First-principles data

Formula	Space group	System	lab value	Theory	Remark	Result
CH7P7S4	Pc	-	-	rVV10	without LO-TO splitting	highest-frequency Γ mode without LO–TO splitting 2324 cm-1
YAlCl6	C2	under biaxial strain of +1% in the (001) plane	-	v2-sregTM	-	calculated direct band gap 4.749 eV
In2HfBr2I4	C2/m	under biaxial strain of +3% in the (100) plane	-	r2SCAN	doubtful	hole conductivity effective mass (directional harmonic mean) 0.962 m_0
Cr3Ge	Fm-3m	-	Cr3Ge (cubic, Pm-3n): density = 7.28 g/cm³	PBEsol	doubtful	calculated density 7.963 g cm⁻³; mean nearest-neighbour distance 2.492 Å; length of lattice vector a 5.756 Å; mean distance between the chromium site and the 8 closest atoms 2.492 Å
MgLa2ZrO6	R-3	+1% biaxial strain in the (0001) plane	-	M06-HF	-	calculated bandgap energy 13.11 eV
SrCaPd2Al4Si2	C2	-2.4% biaxial strain in the (100) plane	-	PET-OMat-S (machine-learned potential)	-	average volume per atom 18.8 Å^3/atom
Co5Si	Cmmm	spins ferromagnetic	-	AM05	-	electronic DOS in a window of about ±0.4 eV centered on the Fermi energy 1.355 states/eV per atom; spin polarisation near the Fermi level -26.75 %; max. atomic spin moment ms 1.198 μB
Ti3TaC3	Cmcm	-0.8% biaxial strain in the (010) plane	-	GFN1-xTB (tight binding)	-	average volume per atom 10.3 Å^3/atom
PdMn2B	Cmcm	-	-	PBEsol+DMFT	not the ground state	calculated bandgap energy 0.00 eV
NaNiO2 (sodium nickel oxide)	P2/c	-	-	PBEsol	-	mean distance between the nickel site and the 4 closest atoms 1.870 Å
FeGa	Pm-3m	-	-	rev-vdW-DF2	-	c12 156.1 GPa; c44 125.8 GPa; max. atomic spin moment ms 0.694 μB; Poisson's ratio (Voigt–Reuss–Hill average) 0.304; longitudinal sound speed in the polycrystalline material 5.837 km s⁻¹; polycrystalline shear wave velocity 3.098 km s⁻¹
Ti3Si	Fm-3m	-	-	AM05+SOC	-	magnetic moment 0.33 μB/atom
tetragonal lutetium pyrogermanate	-	-	-	PBEsol	-	polycrystalline shear modulus in the Voigt-Reuss-Hill approximation 64.49 GPa; Hill Young's modulus EH 169.4 GPa; c11 272.1 GPa; c12 90.51 GPa; c13 89.44 GPa
KAt (potassium astatide)	Fm-3m	-	-	PET-MAD-S 1.6 (machine-learned potential)	-	average volume per atom 50.0 Å^3/atom
Pd2Pt2Cu	Cmcm	-	-	SevenNet-0 (machine-learned potential)	without LO-TO splitting	highest-frequency Γ mode without LO–TO splitting 197 cm-1
Ta4IrZn3	Pmmm	-	-	r2SCAN	-	electronic DOS in a window of about ±0.2 eV centered on the Fermi energy 0.449 states/eV per atom; polycrystalline shear modulus in the Voigt-Reuss-Hill approximation 76.94 GPa; Hill Young's modulus EH 204.0 GPa; Poisson's ratio (Voigt–Reuss–Hill average) 0.326; longitudinal sound speed in the polycrystalline material 4.510 km s⁻¹; polycrystalline shear wave velocity 2.293 km s⁻¹